First-principles data

Compound & Symmetry & Functional & μ₀M_spin [T] \\
\hline
La2FeGa6 & Fm-3m, #225 & r²SCAN + spin-orbit coupling & 0.16 \\
ScMnCo4 & F-43m & r²SCAN + spin-orbit coupling & 1.51 \\
Sc2Co3Cu & R-3m & r²SCAN + spin-orbit coupling & 0.46 \\
Ni3Mn3S8 & R-3m & r²SCAN + spin-orbit coupling & 0.37 \\
MgFeRhIr & F-43m, #216 & r²SCAN + spin-orbit coupling & 0.89 \\
ScTaCoRu & F-43m & r²SCAN + spin-orbit coupling & 0.20 \\
FeCoIrAl & F-43m, #216 & r²SCAN + spin-orbit coupling & 1.15 \\
Y2Co3Ge & P63/mmc, #194 & r²SCAN + spin-orbit coupling & 0.42 \\
MnNiCuAl & F-43m & r²SCAN + spin-orbit coupling & 0.98 \\
FeCo5Ge3 & P63/mcm & r²SCAN + spin-orbit coupling & 0.50 \\
Sc3Fe7Co2 & R-3m, #166 & r²SCAN + spin-orbit coupling & 1.22 \\
SrMo(BO3)2 & R-3 & r²SCAN + spin-orbit coupling & 0.20 \\
Mn3Co4Ge6 & Cmm2, #35 & r²SCAN + spin-orbit coupling & 0.70 \\
Ni21Pt2B6 & Fm-3m & r²SCAN + spin-orbit coupling & 0.13 \\
FeNi5Zn4 & P4/mmm, #123 & r²SCAN + spin-orbit coupling & 0.40 \\
MgNi4Cu & F-43m & r²SCAN + spin-orbit coupling & 0.24 \\
Fe6Zn2B & Fm-3m, #225 & r²SCAN + spin-orbit coupling & 1.62 \\
ScFeCo2 & R-3m & r²SCAN + spin-orbit coupling & 1.04 \\
KMg4Mn6O15 & Im-3m, #229 & r²SCAN + spin-orbit coupling & 0.86 \\
CrCoNiGa & F-43m & r²SCAN + spin-orbit coupling & 1.00 \\
FeCoRhGa & F-43m, #216 & r²SCAN + spin-orbit coupling & 1.16 \\
Co7Pd & Fm-3m & r²SCAN + spin-orbit coupling & 1.73 \\
MnCoNiIn & F-43m & r²SCAN + spin-orbit coupling & 1.12 \\
Fe3PdAs4 & Pm & r²SCAN + spin-orbit coupling & 0.19 \\